Calculated properties

According to PBEsol+DMFT, a (110) slab of gamma-FeSi2 (d_slab = 5.7 Å) has a maximum long-time d-shell magnetic moment in the paramagnetic phase of 0.255 Bohr magnetons, a largest instantaneous d-shell magnetic moment of 1.683 Bohr magnetons and an effective mass enhancement of 1.302. At the r2SCAN level, Ga2Ag7Au2 (space group C2/m, no. 12) shows a lattice parameter along the a axis of 5.712 angstrom, a unit cell dimension b of 8.130 angstrom, a lattice parameter c of 8.275 angstrom, a ρ_calc of 11.16 g/cm3, a ⟨dNN⟩ of 2.686 angstrom and a lattice parameter β (conventional cell) of 94.02 °. At the r2SCAN level, Al substituting for Si in BaCuSi2P3 (space group P21/m) (1 in 8) shows a lattice parameter along the a axis of 4.583 angstrom, a unit cell dimension b of 10.23 angstrom, a lattice parameter c of 6.928 angstrom, a mean dopant–neighbour distance over the 4 closest atoms of 2.393 angstrom and a relative change in volume per atom of 0.325 %. According to PBEsol, a neutral Sb vacancy in UAsSb (space group P4/nmm) (24-atom cell) (remark: doubtful) has a total magnetization of the cell of 0.000 Bohr magnetons. According to r2SCAN, a (100) slab of Ni4Ir (parent-cubic {310} orientation, thickness of about 8 Å, with replacement of the outermost nickel by platinum) has a DOS within ~0.2 eV of EF of 1.064 states/eV per atom, a spin polarisation in the vicinity of the Fermi level of -52.72 % and a highest spin moment of any atom of 0.899 Bohr magnetons. At the PBEsol+D3 level, Zn6Se5Te (space group P31m, no. 157) shows a calculated energy band gap of 1.1 eV. According to HSE06, Fe substituting for Ga (site 7 of 7) in Ga7P3As3Sb (space group Imm2) (1 in 14) has a calculated gap between the highest occupied and lowest unoccupied levels of 0.488 eV, a total magnetization of the cell of 5 Bohr magnetons and a highest spin moment of any atom of 3.820 Bohr magnetons. According to PBEsol, a (100) slab of AlMg2NaS4 (space group I-42m, no. 121) (d_slab = 6.0 Å) has an ionisation energy of 5.7 eV. At the MS-PBEl level, Ta substituting for Pt in A15 Nb3Pt (space group Pm-3n) (1 in 8) shows a DOS within ~0.4 eV of EF of 0.972 states/eV per atom. At the r2SCAN+rVV10 level, neutral V_Te in Pb4S2SeTe (space group Pm, no. 6) (32-atom supercell) shows an avg. 1NN radial relaxation around the defect (+ outward, − inward) of -0.184 angstrom and a maximum host-atom displacement Δr_max of 0.253 angstrom. According to r2SCAN, a neutral C vacancy (next to 3 Hf and 3 Nb) in Hf2NbC3 (space group P-3m1) (24-atom cell, from the pure elements) has a formation energy of 1.4 eV. At the HSE06 level, neutral Ca_Ge in CaGeO3 (space group C2/c, no. 15) (40-atom supercell) (remark: doubtful: two programs disagree under PBEsol) shows a total magnetization of the cell of 2 Bohr magnetons. According to rVV10, an isolated sheet of MnSeF (space group P3m1, no. 156) (N = 3 layers) (remark: doubtful) has a work function Φ of 5.3 eV. At the LDA level, a sheet of Sb4STe5 (space group C2/m) (1 layer) shows an ionisation energy of 5.1 eV. At the TASK level, neutral C_i in In5Te6 (space group C2/m, no. 12) (33-atom supercell) shows a DOS within ~0.4 eV of EF of 0.231 states/eV per atom. According to WC, ZnNiPt2 (space group I4/mmm, no. 139) has a DOS within ~0.2 eV of EF of 1.041 states/eV per atom, a mean Fermi speed of 2.611 10⁵ m/s, a spin polarisation in the vicinity of the Fermi level of -60.05 % and a highest spin moment of any atom of 0.708 Bohr magnetons.